Computed values

Q: What does DFT-r2SCAN give for F1 P1 Sr1 Zn1 (P4/nmm) (remark: without LO-TO splitting)?
A: The highest-frequency Γ mode without LO–TO splitting is 338 cm⁻¹.

Q: What does r2SCAN+rVV10 give for LiCaAs (Pnma) (remark: without LO-TO splitting)?
A: The highest-frequency Γ mode without LO–TO splitting is 395 cm⁻¹.

Task: estimate the r2SCAN+rVV10 result for Cl6 Na2 Zr1 (P2_1/c) (remark: without LO-TO splitting).
Answer: highest-frequency Γ mode without LO–TO splitting 330 cm⁻¹

Q: What does DFT-r2SCAN give for Br2 Ca1 O4 (C2/m) (remark: without LO-TO splitting)?
A: The highest-frequency Γ mode without LO–TO splitting is 696 cm⁻¹.

Q: What does DFT-r2SCAN give for Ca2 Cu1 Li1 P2 (Pnma) (remark: without LO-TO splitting)?
A: The highest-frequency Γ mode without LO–TO splitting is 496 cm⁻¹.

Q: What does r2SCAN+rVV10 give for Cl1 I1 Pb1 (Pnma) (remark: without LO-TO splitting)?
A: The highest-frequency Γ mode without LO–TO splitting is 186 cm⁻¹.

Task: estimate the DFT-r2SCAN result for Rb2PbF6 (P31c) (remark: without LO-TO splitting).
Answer: highest-frequency Γ mode without LO–TO splitting 509 cm⁻¹

Q: What does DFT-r2SCAN give for Ag1 La1 O2 (R-3m) (remark: without LO-TO splitting)?
A: The highest-frequency Γ mode without LO–TO splitting is 575 cm⁻¹.